Compound	Symmetry	Theory	Result
Tutton salt Rb2Zn(SO4)2·6H2O	-	r2SCAN meta-GGA	field gradient Vzz (Rb) 1.40 ×10²¹ V/m²; field gradient's asymmetry (Rb) 0.78; quadrupole coupling size (Rb) 4.50 MHz; highest NQR line (Rb) 2.47 MHz; field gradient Vzz (Zn) -3.37 ×10²¹ V/m²; field gradient's asymmetry (Zn) 0.45
EuPdAl4Si2	P4/mmm	r2SCAN meta-GGA	field gradient Vzz (Si) 0.74 ×10²¹ V/m²; field gradient's asymmetry (Si) 0.00
CuCeGeH	P-3m1	r2SCAN meta-GGA	field gradient Vzz (Cu) -0.06 ×10²¹ V/m²; field gradient's asymmetry (Cu) 0.78; quadrupole coupling size (Cu) 0.324 MHz; highest NQR line (Cu) 0.178 MHz; field gradient Vzz (Ge) 7.32 ×10²¹ V/m²; field gradient's asymmetry (Ge) 0.04
In2AgY2	C2/m	r2SCAN meta-GGA	field gradient Vzz (Ag) 6.87 ×10²¹ V/m²; field gradient's asymmetry (Ag) 0.04